Task: estimate the LDA result for a 2D sheet of ordered ZrS1.75Se0.25 in Cm (1 monolayer) (remark: doubtful: it includes the strain energy of another functional's geometry).
Answer: E_form -1.58 eV per atom

Task: estimate the PBEsol result for YRhSb in F-43m.
Answer: elastic constant C44 36.51 GPa, Poisson's ratio (Hill) 0.323, longitudinal sound velocity vl (polycrystalline) 4.677 km/s, transverse wave speed cT in a polycrystalline solid 2.392 km/s and Debye temperature derived from elastic moduli 282.6 K

Task: estimate the r²SCAN result for Ti-site Sc (Sc_Ti) in baddeleyite TiO2 (1-in-8 replacement).
Answer: unit-cell edge length a 4.854 Å, unit-cell edge length b 4.896 Å, lattice parameter c 5.050 Å, mean distance between the dopant and its 7 nearest neighbours 2.120 Å and ΔV/V (per-atom volumes) 1.794 %

Q: What does HSE12 give for a (0001) film of Li (about 15 Å thick, with Mg for the outermost Li)?
A: The DOS within ~0.2 eV of EF is 0.405 states/eV per atom.

Task: estimate the PBEsol result for a neutral vanadium vacancy (Vac_V) in SrAgVTe3 in P21/m (24 atoms per supercell).
Answer: DOS within ~0.4 eV of EF 0.562 states/eV per atom, spin polarisation in the vicinity of the Fermi level 55.64 %, net μ_spin per cell 3.682 Bohr magnetons and largest on-site spin moment 1.829 Bohr magnetons

Task: estimate the r²SCAN result for Cd at a substitutional site (Cd_W) in W (1-in-32 replacement).
Answer: substitution energy E_sub 2.31 eV

Q: What does r²SCAN give for Ca-site Cr (Cr_Ca) in CaCu2O3 in Pmmn (1-in-8 replacement)?
A: The unit-cell edge length a is 4.114 Å, the unit-cell edge length b is 9.815 Å, the lattice parameter c is 3.509 Å, the mean distance between the dopant and its 6 nearest neighbours is 2.027 Å and the ΔV/V (per-atom volumes) is -2.886 %.

Task: estimate the PBEsol result for Nb-site Rh (Rh_Nb) in CuAu-type NbIr (6.25% Rh substitution).
Answer: DOS within ~0.4 eV of EF 0.771 states/eV per atom

Task: estimate the r²SCAN+SOC result for ordered Mg0.5Cd0.5S0.5Se0.5 in Pm (remark: doubtful: it includes the strain energy of another functional's geometry).
Answer: E_form -1.17 eV per atom

Task: estimate the r²SCAN+D3(BJ)-ATM result for Sb-site Se (Se_Sb) (site 2 of 8) in ordered Ga0.625Al0.375Sb in Cm (1-in-24 replacement) (remark: doubtful).
Answer: substitution energy E_sub 0.11 eV

Task: estimate the HSE06 result for Sr2Mn2SnO8 in C2/m.
Answer: largest on-site spin moment 2.756 Bohr magnetons

Task: estimate the PBEsol result for a neutral H interstitial in RbLiSe in P4/nmm (24-atom cell).
Answer: largest displacement magnitude among host-lattice atoms 0.044 Å

Q: What does r²SCAN give for TaRuGe in P-6m2?
A: The unit-cell edge length a is 4.270 Å, the lattice parameter c is 2.905 Å, the ρ is 12.84 g/cm^3, the average nearest-neighbor distance ⟨dNN⟩ is 2.597 Å and the shortest interatomic distance is 2.465 Å.

Task: estimate the HSE06 result for Cs2AgAuCl2Br4 in I4/mmm.
Answer: computed lowest direct bandgap 1.598 eV and harmonic average of the effective mass of holes over crystal directions 0.424 mₑ

Q: What does LDA give for ZrNbRu2 in Fm-3m?
A: The DOS within ~0.4 eV of EF is 1.068 states/eV per atom.

Q: What does PBEsol give for Sc2Ni2Si in Immm?
A: The Debye temperature derived from elastic moduli is 414.9 K.

Q: What does r²SCAN give for Fe5PtPd4 in P4/mmm?
A: The E_form is -0.17 eV per atom.

Task: estimate the PBEsol result for La-site Y (Y_La) in LaZnAl in P4/nmm (12.5% Y substitution).
Answer: DOS within ~0.4 eV of EF 0.819 states/eV per atom

Q: What does AM05 give for V3Te in Pm-3n?
A: The volume per atom is 14.3 Å^3/atom.

Task: estimate the PBEsol result for Ag3Cu2NiSn2 in P-4m2.
Answer: DOS within ~0.4 eV of EF 0.333 states/eV per atom

Task: estimate the HSE06 result for CsTlCu2Ti2Se6 in Pm.
Answer: computed Eg 0.90 eV

Q: What does PET-MAD-S 1.6 (machine-learned potential) give for ordered BaSrSi0.25Ge0.75 in P-43m?
A: The compression modulus is 28 GPa.

Q: What does r²SCAN give for a neutral In vacancy (V_In) (site 4 of 8) in In8N5As3 in P3m1 (48 atoms per supercell)?
A: The average outward movement of the atoms coordinating the defect site is -0.490 Å and the largest displacement magnitude among host-lattice atoms is 0.548 Å.

Task: estimate the PBEsol+SOC result for Ni5Cu in P4/mmm.
Answer: DOS within ~0.2 eV of EF 1.499 states/eV per atom, largest on-site spin moment 0.653 Bohr magnetons and maximum absolute site-resolved orbital moment m_orb 0.047 Bohr magnetons